Sc<sub>6</sub>Ir<sub>7</sub>Ga<sub>16</sub> (space group Fm-3m, #225) by r2SCAN => elastic shear modulus 48 GPa, Young's modulus 130 GPa
NaLi<sub>3</sub>Mg<sub>4</sub>Sb<sub>4</sub>O<sub>16</sub> (space group C2, #5) by r2SCAN => volumetric mass density 4.56 g/cm3, formation energy with respect to competing phases 39 meV/atom, cohesive energy 4.58 eV per atom
ScZrC (space group Imma, #74) by r2SCAN => bulk modulus B<sub>0</sub> 110 GPa
AlGaNi2Si (space group P3m1, no. 156) by r2SCAN => volume 12.9 Å³ per atom